Calculated properties

[GLLB-SC] orthorhombic ZrGeO4 (space group Cmmm), external pressure of 4.5 GPa: theoretical minimum direct band gap = 3.791 eV
[GLLB-SC] A-type Y2O3, external pressure of 10 GPa: m_h* (harmonic average over directions) = 1.078 m_e
[PBEsol] rhombohedral tin zirconium sulfide (SnZrS2) (space group R-3m): a-axis length = 3.464 Å, c-axis length = 24.82 Å, theoretical density = 5.292 g/cm^3, ⟨d_NN⟩ = 2.726 Å, shortest center-to-vertex distance in the S coordination polyhedron = 2.556 Å, longest S bond length in the first coordination shell = 2.556 Å
[PBEsol] Ag3Ga3S2Se4, sheet, on the lattice of In3Ga3S2Se4 (remark: doubtful): workfunction = 4.99 eV
[HSE06@PBE] Bi2AsSb3Se4Te5, sheet, uniaxial strain of +2.4% parallel to the shortest primitive vector: theoretical VBM–CBM gap = 0.85 eV
[PBE] tetragonal lead strontium titanium oxide (PbSrTi2O6) (space group P4/mmm): ΔH_f = -2.73 eV/atom
[PBEsol] rhombohedral intermetallic Ru2Cu5Al5 (space group R3), biaxially strained by +2% in the (0001) plane: density of states N(E) averaged over approximately E_F ± 0.4 eV = 0.451 states/eV per atom
[PET-OMat-S (machine-learned potential)] orthorhombic cobalt nickel fluoride (CoNiF4) (space group Cmmm): cell volume per atom = 11.8 Å3/atom